When valence-band holes in LiBaBS3 in P21/c, monoclinic is calculated with r2SCAN with spin–orbit coupling, the largest ratio of power factor to scattering time at 300 K is 6.9 ×10¹⁰ W/(m K² s), the largest ratio of power factor to scattering time at 600 K is 16 ×10¹⁰ W/(m K² s) and the largest ratio of power factor to scattering time at 900 K is 22 ×10¹⁰ W/(m K² s).